Calculated properties

| Compound | Space group | Case | observed | Functional | Remark | Result |
|---|---|---|---|---|---|---|
| Fe2Co3Al | P-3m1 | - | - | r2SCAN | - | bulk modulus B_0 207 GPa |
| GeVO4 | I41md | - | - | Boltzmann equation in r²SCAN+U | without scattering by spins | κ_L,max/κ_L,min at 300 K from the r²SCAN+U phonon BTE 1.28; lattice thermal conductivity along the least conductive direction at 300 K (BTE, r2SCAN+U) 17.19 W/mK; average lattice thermal conductivity at 300 K (r2SCAN+U) 18.8 W/mK |
| ScGeTe3 | R-3 | - | - | HSE06+D3 | relaxed again to a c axis 7% shorter than its try's, with a line 67% as strong at 121 cm⁻¹ | position of the strongest Raman peak above 50 cm⁻¹ (HSE06) 144 cm-1 |
| Ho2Mg3Ga6Al9 | R-3m | - | - | r2SCAN | - | ratio of the second-largest to the largest principal plasma energy 1; flat-surface absorptance averaged over the solar spectrum 21 %; light transmittance τ_v of a layer of thickness 10 nm under daylight illumination 10 %; plasmonic quality factor −ε_1/ε_2 at 532 nm 1.00; reflectance (532 nm) 78 %; polarization-dependent reflectance difference (532 nm) 2 points |
| ZnGa3HfN5 | R3m | - | - | r²SCAN+rVV10 | - | E_f -0.91 eV/atom |
| Cs2YReN4 | Pmn21 | - | - | r2SCAN | - | net magnetic moment μ 0.00 μB per atom |
| Sc7Ti2TaN10 | C2/m | - | - | r2SCAN | - | minimum plasma energy over polarizations 4.35 eV; ratio of the second-largest to the largest principal plasma energy 0.96; flat-surface absorptance averaged over the solar spectrum 48 %; light transmittance τ_v of a layer of thickness 200 nm under daylight illumination 4 %; plasmonic quality factor −ε_1/ε_2 at 555 nm 0.00; reflectance (555 nm) 11 % |
| NbV3P4O20 | C2 | temperature: 300 | - | Boltzmann equation in PET-MAD, on a structure that the potential relaxed and DFT didn't | - | off-diagonal share of the lattice thermal conductivity at 300 K in an MLIP-based BTE calculation 6.90 %; four-phonon scattering rate normalized to the total rate for heat-carrying phonons at 300 K (BTE with MLP force constants) 6.3 %; MLIP-BTE mean free path Λ_50 at 50% thermal conductivity accumulation at 300 K 38.8 nm; κ_lat (a axis, 300 K, MLIP-BTE) 9.57 W/mK; κ_lat along the b axis at 300 K from the phonon Boltzmann equation with a machine-learned potential 3.11 W/mK; phonon thermal conductivity along the c axis at 300 K from the BTE with an ML potential 8.74 W/mK |
| CuNb2O6 | P21/c | - | - | r²SCAN+U | - | bulk modulus B_0 162 GPa |
| Lu4HfGe2O12 | C2/m | temperature: 300 | - | Boltzmann equation in PET-MAD, on a structure that the potential relaxed and DFT didn't | - | off-diagonal share of the lattice thermal conductivity at 300 K in an MLIP-based BTE calculation 3.96 %; four-phonon scattering rate normalized to the total rate for heat-carrying phonons at 300 K (BTE with MLP force constants) 3.5 %; MLIP-BTE mean free path Λ_50 at 50% thermal conductivity accumulation at 300 K 71.9 nm; κ_lat (a axis, 300 K, MLIP-BTE) 12.10 W/mK; κ_lat along the b axis at 300 K from the phonon Boltzmann equation with a machine-learned potential 11.98 W/mK; phonon thermal conductivity along the c axis at 300 K from the BTE with an ML potential 9.87 W/mK |
| Sn4O7 | P21/c | - | - | Boltzmann equation in r²SCAN+rVV10 | - | off-diagonal share of the lattice thermal conductivity at 300 K from r2SCAN Boltzmann transport 5.00 %; mean relative phonon linewidth at 300 K (r2SCAN) 0.8 % |
| Ca8GeSb | P4mm | - | - | vdW-DF-cx | - | mean atomic volume 35.2 Å³ per atom |
| Ag2InBSe4 | I-4 | - | - | r2SCAN | - | net magnetic moment μ 0.00 μB per atom |
| Zn3InP3 | P42/nmc | - | - | r2SCAN | - | E_f -0.29 eV/atom |
| ZrNb3O | P4/nmm | - | - | phonons alone in r²SCAN, at 300 K | - | electronic mean free path ℓ at T = 300 K calculated with r²SCAN 2.8 nm |
| Ti3Nb3SbTe13 | R3m | temperature: 600, bands: hse06, carriers: holes, doping: 21 | - | r²SCAN's bands fitted to HSE06's (with spin-orbit coupling) | - | E_g used (HSE06+SOC) 0.86 eV |
| beta-rhenium(IV) oxide | - | wavelength: 1550, thickness: 10 | - | r²SCAN, from the optical spectrum | - | Drude plasma frequency 3.24 eV |
| lutetium sesquioxide | R-3c | - | Lu2O3 (bcc, Ia-3): density = 9.42 g/cm³ | r2SCAN | - | ρ_calc 9.72 g/cm3; energy relative to competing phases 44 meV per atom; E_coh per atom 7.25 eV/atom |
| PbSnGeTe3 | Cm | temperature: 600, bands: hse06, carriers: holes, doping: 19 | - | perturbation theory (r²SCAN) | - | high-frequency dielectric constant used as input to AMSET 25.5 |
| Hf3SnO8 | P2 | - | - | HSE06 | - | calculated E_g 5.51 eV |
| MoReOsB6 | Ama2 | - | - | r2SCAN | - | E_f -0.40 eV/atom |
| HgAl2O4 | Fd-3m | - | - | r2SCAN | - | calculated E_g 1.86 eV |
| MgIn2S4 | Fd-3m | (100) surface | - | r2SCAN | - | surface formation energy 0.53 J m-2 |
| Y3InO | Pm-3m | spin-orbit: if heavy | - | anisotropic Eliashberg theory in r²SCAN | - | r2SCAN superconducting critical temperature from the anisotropic Eliashberg equations with any spin–orbit coupling (SOC) correction applied 0.7 K |